- the gas-phase protolysis IrH3F3 + H2 → IrH4F2 + HF: ωB97X-D3(BJ) length of the newly formed H–F bond in the second product 0.93 angstrom, Mayer's bond order for the new hydrogen-fluorine bond in the second-listed product 0.97
- Co (space group P63/mmc), (10-10) surface, unreconstructed, terrace ending in a close pair of planes: PBEsol (remark: not checked against measurements) work function 4.84 eV; vs experimental value: Co (phase not stated): work function 5 eV (clean surface in vacuum)
- pristine RuAl(110), ordered monolayer of the amine C12H27N (R-NH2 → RNH2*, R = dodecyl): rev-vdW-DF2 (remark: not checked against measurements; r2SCAN+rVV10's magnetism here may be an artefact; a small difference, which magnifies errors) ΔE per added molecule (3.19 → 3.99 molecules/nm², ΔE < 0 favorable) -1.7 eV, ΔE per added molecule (3.99 → 5.32 molecules/nm², ΔE < 0 favorable) -1.4 eV
- W(110) without adsorbates, one impact of a neutral 50 eV Ar atom, impact along the surface normal, aimed at 0.1 Å from the centre of the broadest gap between the top-lying atoms, b = 1.57 Å and b = 1.73 Å relative to two top W atoms, slab at 0 K, at the peak of the force on the projectile: PBEsol on r2SCAN geometries (remark: not checked against measurements; one trajectory, not a mean) potential energy relative to the slab at rest and the projectile at infinity 30.95 eV
- clean GaP(110) surface, etch step (*Br)(*P)GaBr2 → the surface without it + GaBr3(g) (GaBr3 leaving; once the site has reacted with 3 Br2), surface unit cell of 1.25 nm²: rev-vdW-DF2//r2SCAN+rVV10 (remark: not checked against measurements; no saddle was found) Ea 0.92 eV, overall energy barrier, desorption included (largest energy rise from any state to any later state) 0.92 eV
- TiSi2 (titanium disilicide) (space group P6222), C40 phase, under uniaxial tensile stress along [10-10]: RPBE true stress at 1% elongation 2.79 GPa, true stress at 2.5% elongation 6.58 GPa, true stress at 5% elongation 11.9 GPa, true stress at 7.5% elongation 15.9 GPa, true stress at 10% elongation 18.9 GPa, true stress at 12.5% elongation 20.9 GPa
- RuSi (ruthenium monosilicide) (space group Pm-3m), migration of the He interstitial: PBEsol on rescaled r2SCAN geometries (remark: not checked against measurements; the barrier differs much at the rougher settings that chose the path) migration barrier for 3D diffusion without ZPE correction 0.49 eV, ZPE-corrected 3D migration barrier (ZPE from r2SCAN) 0.43 eV
- Aurivillius-phase strontium bismuth tantalate (space group Cmc21), Sc-for-Ta substitution, chemical potentials referenced to the elemental phases: r2SCAN with HSE06 band edges (remark: not checked against measurements) energy of defect formation with the Fermi level at the gap centre 1.49 eV, most stable charge state with the Fermi level at midgap -2 e
- corundum (alumina), Zr-for-Al substitution, neutral defect, S = 1/2, concentration 1 × 10²⁰ cm⁻³, directionally averaged: PBEsol (partly with r2SCAN force constants) + T-matrix and Boltzmann transport (remark: the same calculation in r2SCAN missed its lab check; leaves out scattering by the defect's spin or reorientation; sensitive to a small gap between the defect's levels) κL reduction at 300 K 31 %, additional thermal resistivity at 300 K 12 m K/kW
- zinc-blende boron nitride, Si-for-B substitution complexed with a B monovacancy, charge 0, spin 1, about Cs symmetry, nucleus: B with 4 N at 1.51 to 1.58 Å, 4.1 Å from the atom with the most spin, mean of 2 alike: DD-PBE0 on HSE06 geometries (remark: the sign means little, as η is near 1) ¹¹B quadrupolar coupling constant CQ 0.65 MHz
- amorphous In-Zn oxide (In:Zn = 2:1), Zn atom (bonded to 5 O; 3.63 Å from the defect) at an O vacancy (charge +2; the missing O was bonded to 4 In; nearest metals In at 2.4 Å, In at 2.4 Å, In at 2.7 Å, In at 2.9 Å and Zn at 3.6 Å): HSE06 on r2SCAN geometries (remark: such values missed their lab check; a learned potential made the glass) C_Q(⁶⁷Zn) 29.2 MHz
- ZrC (space group Fm-3m), in tension along [111], other stresses relaxed: PBEsol (remark: past the first instability in r2SCAN) true stress at 32.5% elongation 77.7 GPa, true stress at 35% elongation 78.3 GPa, true stress at 37.5% elongation 77.5 GPa, true stress at 40% elongation 74.7 GPa
- H diffusion along the Σ7 (0001) twist grain boundary in hcp Ru: r²SCAN (remark: this method missed its lab check) E(substitutional H) − E(most stable H state there) 1.61 eV, energy of the H interstitial relative to the lowest-energy H configuration there 0.00 eV
- bare Mo(110), surface Mo atom (bonded to 10 Mo, and to Zn and C of the adsorbate; 0.1 Å above the adsorbate-free surface's top heavy atom) beside intact adsorbed ZnMe2, coverage 0.89 per nm²: PBEsol ΔSCF on r2SCAN+rVV10 geometries (remark: its lab check passed, but had no case like this; at best metastable, as a reacted form is lower) Mo 3d5/2 binding energy (referenced to the Fermi level, calibrated to one measured line) 227.75 eV, molybdenum 3d5/2 core-electron binding energy shift (ΔCEBE) from the same level in the substrate -0.15 eV
- otherwise clean (110)-oriented InP surface, reaction AsHC(CH3)3* → AsH* + H* + CH2C(CH3)2(g) (β-hydride elimination; the group's β H atom goes to a surface P atom that is bonded to its site) at two bonded surface atoms (In-AsHC(CH3)3 and P-H), surface cell area 1.47 nm²: transition-state theory on rev-vdW-DF2//r2SCAN+rVV10 (remark: not checked against measurements; a lower path may exist) base-10 logarithm of the barrier-crossing rate constant in s⁻¹ at 400 °C -2.7, base-10 logarithm of the barrier-crossing rate constant in s⁻¹ at 550 °C 0.5, base-10 logarithm of the barrier-crossing rate constant in s⁻¹ at 700 °C 2.7
- Al3Sc (scandium trialuminide) (space group Pm-3m), AuCu₃-type structure, shear strain on (110) in [1-10], with all other stresses allowed to relax: RPBE (remark: not checked against measurements) γ_eng at τ_peak 19.2 %